{"formula": "Rh₂TiSi", "sg": "I4/mmm", "case": "Si_Rh×, 32-atom cell, from the pure elements", "xc": "HSE06", "remark": "doubtful: it includes the strain energy of another functional's geometry", "formation energy [eV]": 3.51}
{"formula": "In₂RhY₆", "sg": "P6̄2m", "case": "In_Y× (14-fold site), 27-atom cell", "xc": "HSE06", "electronic density of states near the Fermi level (within about 0.4 eV) [states/eV per atom]": 0.844}
{"formula": "SnAg₂S₂Se (100) surface", "sg": "Cmc2₁", "case": "6.1 Å film", "xc": "HISS+SOC", "ionisation energy [eV]": 6.79}
{"formula": "Al₂AuAgO₄ (112̄0) surface", "sg": "P6̄m2", "case": "4.3 Å film", "xc": "mBEEF", "remark": "doubtful: it includes the strain energy of another functional's geometry", "γ_surf [J/m2]": 1.28}